| compound | space group | system | functional | remark | result |
|---|---|---|---|---|---|
| InGaZnO₄ quenched into the amorphous state at 270 K ps⁻¹ | - | Zn atom (neighbours O at 1.94, 2.01 and 2.13 Å; H at 1.66 Å; nearest metal In at 3.02 Å; 1.48 Å from the defect) at an O vacancy holding one H (charge -1; as H on metal; the missing O was bonded to 1 In, 1 Ga and 1 Zn; nearest metals Zn at 1.5 Å, Ga at 2.0 Å, In at 2.8 Å, In at 3.2 Å and Ga at 3.3 Å) | DFT (r2SCAN) | such values missed their lab check; a learned potential made the glass; it may ionize in a larger cell; metals trap two of the electrons, and in HSE06 such forms are almost never as stable as charge +1 | quadrupole coupling C_Q of ⁶⁷Zn 24.2 MHz; field-gradient asymmetry η 0.45 |
| a-SiO₂ with a surface OH coverage of 4.1 per nm² | - | reaction O-H* + CoCp2 → O-Co(C5H5)* + CpH (CoCp2 = bis(cyclopentadienyl)cobalt), 1.45 nm² supercell | HSE06-D3(BJ)//r²SCAN+rVV10 with a ωB97M-V cluster correction | r2SCAN+rVV10 missed its lab check on barriers; a spin crossing wasn't calculated; one patch of a glass that a learned potential made; other bonds change too; the slab has a lower form | transition-state energy (relative to the separated reactants) 0.36 eV |
| a free-standing (001) film of 2 cation layers cut from non-polar orthorhombic (Pbcn) Hf0.5Zr0.5O2 | - | indexed on a 5.0 × 5.7 × 5.2 Å cell, Hf and Zr in alternate planes, bare | HSE06 on r²SCAN+rVV10 geometries | not checked against measurements; the film left that phase as it relaxed, and what it became depends on the search; the k-mesh can miss a band edge | ionisation energy (mean of both faces) 7.79 eV; electron affinity (mean of both faces) 2.02 eV; theoretical band gap (counting any surface states) 5.77 eV |
| HCl on a fluorinated rutile SnO₂(110) slab with 4.7 terminal and 4.7 bridging F per square nanometre | - | intact molecule, surface coverage 0.78 nm^-2 | r²SCAN+rVV10 | - | shortest hydrogen bond (Cl-H···F, from the adsorbate's H to the acceptor) 1.96 Å; largest change in Cl-H bond length on adsorption 0.013 Å |
| a-Al₂O₃ with a surface OH coverage of 7.2 per nm² | - | reaction W(CO)6 → W(CO)5* + CO at a full inhibitor layer of (dimethylamino)trimethylsilane (bound by SiMe3(NMe2) + H* → SiC3H9* + C2H7N; 2.7 per nm²), surface cell area 1.11 nm², p = 10 Pa | transition-state theory on rev-vdW-DF2//r²SCAN+rVV10 | not checked against measurements; one patch of a glass that a learned potential made; the slab has a lower form; with estimated vibrations | Arrhenius activation energy of the reaction from the adsorbed state (250 °C) 3.15 eV; log10 of the rate constant of the reaction from the adsorbed state in s⁻¹ (250 °C) -18.2; log10 of the reverse rate constant in s⁻¹ (250 °C) 10.4; log10 of the reaction probability per collision (250 °C) -30.7 |
| aqueous-phase hydrolysis of the Si-N linkage by H₃O⁺ in the Si(CH₃)(NH₂)₂-NHSiH₃ cluster representing SiCN | - | 3 additional explicit H₂O, etchant at 1 mol L⁻¹, associative reaction path | LC-ωPBE-D3(BJ)/SMD//B3LYP-D4 | this method missed its lab check | Gibbs energy of the fourth transition state relative to the separated reactants (Si-N breaks, 25 °C) -34.1 kJ/mol; Gibbs energy of the product complex relative to the separated reactants (25 °C) -102.0 kJ/mol |
| gaseous MnMe2 | - | name: dimethylmanganese | ωB97M-V//ωB97X-D3(BJ) | spin-contaminated | vertical ionization energy 8.84 eV |
| an N dangling bond (backed by two Si) near the interface of nitrided SiO2 on Si0.75Ge0.25(110) strained to Si | - | 0.2 Å into the Si0.75Ge0.25 from interface 2 | hybrid DFT (HSE06) | one site in one model; one charge is only metastable; the defect moves or rebonds away from this site; this method failed its lab check on Si and SiC | transition level above valence band of Si0.75Ge0.25 (0/-1) 1.11 eV |
| bare, unpassivated (10-10) GaN | - | O atom (in ClMoO2; bonded to Mo) of the adsorbed product of the step MoO2Cl2 → MoO2Cl* + Cl*, adsorbed at an areal density of 1.01/nm² | r²SCAN ΔSCF on r²SCAN+rVV10 geometries | not checked against measurements; the product may have lower forms; less sure, as electrons probably drifted into a level that the hole pulls down | core-level O 1s binding-energy shift (relative to O bonded to Mo in gaseous MoO2Cl2) -2.35 eV; final-state (screening) part of the O 1s shift (relative to O bonded to Mo in gaseous MoO2Cl2) -2.07 eV |
| GaAs (F-43m) with O on 3.12% of the As sites (6.9×10²⁰ cm⁻³) | - | periodic array of neutral dopants, at the undoped r2SCAN lattice, no spin-orbit coupling | LAK on r²SCAN geometries | not checked against measurements; its carriers are neither clearly free nor bound; the conduction band edge is ill-defined | shift on doping of the lowest level into which the conduction band edge splits -1.084 eV; spectral weight of the lowest level into which the conduction band edge splits 34 %; shift on doping of the second-lowest level into which the conduction band edge splits 0.171 eV; spectral weight of the second-lowest level into which the conduction band edge splits 51 % |
| cubic elemental silicon (Si) | #227 | stretched along [100] with all other stress components relaxed to a constant 8 GPa hydrostatic pressure, stress and strain in excess of their hydrostatic values | DFT (r2SCAN) | - | true tensile stress (at 1% tensile strain) 1.44 GPa; true tensile stress (at 2.5% tensile strain) 3.67 GPa; true tensile stress (at 5% tensile strain) 7.58 GPa; true tensile stress (at 7.5% tensile strain) 11.7 GPa; true tensile stress (at 10% tensile strain) 15.9 GPa; true tensile stress (at 12.5% tensile strain) 20.0 GPa |
| amorphous In-Zn mixed oxide with a molar In-to-Zn ratio of 2:1 | - | In atom (bonded to 5 O; to 4 O without the defect; 2.92 Å from the defect) at interstitial H (charge -1; as a hydroxyl; nearest metals In at 2.5 Å, Zn at 2.6 Å, In at 2.7 Å, In at 2.9 Å and In at 2.9 Å) | DFT (r2SCAN) | such values missed their lab check, which had only other elements; a learned potential made the glass; it may ionize in a larger cell; metals trap two of the electrons, and in HSE06 such forms are almost never as stable as charge +1; includes a lasting rearrangement of the glass | quadrupole coupling C_Q of ¹¹⁵In -219 MHz; field-gradient asymmetry η 0.13 |
| hydroxylated m-HfO₂(-111) slab with 2.3 singly coordinated and 2.3 bridge-bonded OH groups per nm² of surface | - | surface Hf atom (bonded to 6 O, and to O of the adsorbate; 1.8 Å below the adsorbate-free surface's top heavy atom; one of 2 alike) beside the adsorbed product of the step OH* + CF3COOH → O2CCF3* + H2O, adsorbed at an areal density of 0.76/nm² | r²SCAN ΔSCF on r²SCAN+rVV10 geometries | its lab check passed, but had no case like this; the product may have lower forms; less sure for a transition metal in a compound | core-level Hf 4f7/2 binding-energy shift (relative to the substrate's own line) 0.12 eV; initial-state part of the Hf 4f7/2 shift (relative to the substrate's own line) 0.04 eV; final-state (screening) part of the Hf 4f7/2 shift (relative to the substrate's own line) 0.08 eV |
| clean Mo(110) surface | - | MoCl5 adsorbed on a full inhibitor layer of 1,3-dimethylimidazol-2-ylidene (bound by IMe → C5H7N2* + ½ H2; 2.6 per nm²), 1.54 nm² supercell | transition-state theory on r²SCAN+rVV10 | not checked against measurements; with estimated vibrations | Arrhenius activation energy of molecular desorption (400 °C) 3.37 eV; log10 of the prefactor of molecular desorption in s⁻¹ (400 °C) 18.1; log10 of the rate constant of molecular desorption in s⁻¹ (250 °C) -14.4; log10 of the rate constant of molecular desorption in s⁻¹ (400 °C) -7.2; log10 of the rate constant of molecular desorption in s⁻¹ (550 °C) -2.6 |
| reaction in which H₂O₂ in water oxidizes the silicon–germanium bond of the SiGe model cluster SiH(SiH₃)₂-GeH₃ | - | with 3 extra water molecules treated explicitly, 1 mol L⁻¹ etchant, oxidation via a multistep mechanism | LC-ωPBE-D3(BJ)/SMD//B3LYP-D4 | this method missed its lab check; the change with temperature is unreliable; ωB97M-V's barriers for Ge and SiGe are far above those from measured etch rates | log10 of the Eyring rate per bond in s⁻¹ (80 °C, 1 mol/L of etchant) -11.8 |
| first intermediate in the aqueous cleavage of the Si-O bond of Si(OSiH3)F2-OSiH3 (a cluster model of SiO2) by HF with HCl | - | 3 further explicit waters, etchant at 1 mol/L, its parts already together, associative path; at this point: adduct | ωB97M-V/SMD//B3LYP-D4 | - | Si-O Wiberg bond order (bond to the leaving group) 0.64; intrinsic atomic orbital charge on the central Si 2.00 e; intrinsic atomic orbital charge on the leaving O -0.99 e |
| the gas-phase reaction TiCp2Me2 + HF → TiCp2MeF + CH4 | - | - | r²SCAN-D4//PBE0-D3(BJ) | not checked against measurements; the barrier from the reactants' complex may be much higher | activation enthalpy at 298 K (one step, from separated reactants) 12.1 kJ/mol |
| the MnP-type NiSi(010) / C11b MoSi2(110) junction | - | listed from the bottom up, matched at 5:8 surface cells, strained by up to 2.4%, each crystal's close-packed rows turned from the last one's by 2° | DFT (r2SCAN) | an idealized interface; a lower structure may exist | interlayer spacing (between the lower NiSi and the upper MoSi2) 2.13 Å; shortest Si-Si distance (between the lower NiSi and the upper MoSi2) 2.51 Å; shortest Si-Mo distance (between the lower NiSi and the upper MoSi2) 2.42 Å; shortest Ni-Si distance (between the lower NiSi and the upper MoSi2) 2.20 Å; shortest Ni-Mo distance (between the lower NiSi and the upper MoSi2) 2.67 Å |
| free-standing rs-MgO(110) (bulk space group Fm-3m, thickness of 7 cation layers) | - | bare surfaces | r²SCAN+rVV10 | not checked against measurements | surface energy (mean of both faces) 2.71 J/m2; energy relative to the bulk rock salt (Fm-3m) phase 598.1 meV per cation; magnitude of the difference between its faces' vacuum levels 0.00 eV |
| amorphous In-Ga-Zn-O (In:Ga:Zn = 10:1:1) | - | O atom (neighbours In at 2.17 Å (which has 5 O), In at 2.18 Å (7 O), In at 2.23 Å (5 O), In at 2.32 Å (6 O); 2.79 Å from the defect) at an O vacancy holding one H (charge +1; as H on metal; the missing O was bonded to 3 In; nearest metals In at 2.1 Å, In at 2.2 Å, In at 2.3 Å, In at 3.5 Å and In at 3.8 Å) | HSE06 on r²SCAN geometries | such values missed their lab check; a learned potential made the glass | quadrupole coupling C_Q of ¹⁷O -2.15 MHz; field-gradient asymmetry η 0.64 |
| isolated Ti atom on defective free-standing ML 1H-NbS₂ (one V_S, upper S sublayer) | - | adatom arriving from the upper side, at its relaxed position | rev-vdW-DF2 | the same calculation in r2SCAN+rVV10 missed its lab check | height above the sheet's mid-plane 2.07 Å |
| wurtzite-type Al₀.₇₅Sc₀.₂₅N with calcium substituted on 4.17% and zirconium on 4.17% of the cation sites | - | 0 GPa, one Al₃₂Sc₁₂Zr₂Ca₂N₄₈ quasirandom supercell, lowest of the unconstrained ferroelectric switching paths found, 48 formula units | r²SCAN+rVV10 | not checked against measurements | switching barrier 63.8 meV per formula unit |
| unsaturated bond on a Si atom bonded to three C atoms, close to the interface of Al₂O₃ on 4H-SiC(0001) | - | 0.9 Å into the 4H-SiC from interface 1, the Si face, (0001), of 4H-SiC against Al2O3, total charge +1, reaction: among the atoms of Si-H + H in a bond of the channel, a step that breaks C-H, Si-H and Al-O and forms O-H | DFT (r2SCAN) | one path at one site in one model; a more direct path may be much lower; not checked against measurements | forward barrier 0.67 eV; reverse barrier 2.17 eV |
| Cu | Fm-3m | Bi on Cu's site at the top of the slip by 1/2[1-10] on (110) | RPBE on r²SCAN geometries | not checked against measurements | segregation energy (on the site nearest the fault plane, negative if bound) -0.391 eV |